Simulation summary

Calculations on LiCu3 in R-3m with DFT-HSE06 yield a volume of 12 Å3/atom.
With PBEsol+D3(BJ)+SOC, we obtain for Sb substituting for Ag in delafossite AgInO2 in R-3m (1 in 7) (remark: doubtful: the moment doesn't fit the electron count, so bands are partly filled on this k-mesh) a total magnetization of the cell of 1.459 Bohr magnetons, a largest on-site spin moment of 0.318 Bohr magnetons and a maximum on-site orbital magnetic moment (absolute value) of 0.030 Bohr magnetons.
With DFT-PBEsol, we obtain for a (101) slab of tetragonal Rb$_2$TeBr$_4$I$_2$ in I4/m, no. 87 (6.4 Å thick) an ionisation energy of 6.1 eV.
With PET-OMat-S (machine-learned potential), we obtain for Ca2LaCu4Ga2 in C2/m a lowest optical phonon frequency at Γ (imaginary shown as negative) of 54.75 cm^-1.